DFT results

formula  space group  functional  lightness (L*)  color coordinate a*  b*  chroma in the CIE L*a*b* colour space
Ba2IrGaN  P4/mmm  r²SCAN+rVV10  74  6  4  7
La4PS3  I4/mmm  r²SCAN+rVV10  42  3  -18  18
Sr2PdIn2Sn4  I4/mmm  r²SCAN  85  -2  2  2
Ag6Zn6In  P6/mmm  r²SCAN  90  2  1  2
Ca2CuSi  Amm2, No. 38  r²SCAN  73  0.00  9  9
TiAu2Zn2  Cmcm, No. 63  r²SCAN  76  1  2  2
Sc3Cu2Ag  P4/mmm, No. 123  r²SCAN  68  7  9  12
Ag2AuGa  Pnma, No. 62  r²SCAN  87  0.00  0.00  1